First-principles data

Compound & Symmetry & System & Functional & Remark & Net spin on the atom (in its Voronoi cell) [electrons] \\
\hline
InGaZnO₄ (indium gallium zinc oxide) & P2/m & vacancy-nitrogen pair (V(O)–N(O)), Ga and Zn ordered in rows, charge 0, spin 1/2, on the O site with 2 Ga and 2 Zn at a mean 1.99 Å and the O site with 2 Ga and 2 Zn at a mean 2.03 Å, about C1 symmetry, nucleus: In with 6 O at 2.14 to 2.22 Å, 3.6 Å from the atom with the most spin & DD-PBE0 on HSE06 geometries & this charge is never the stable one & 0.004 \\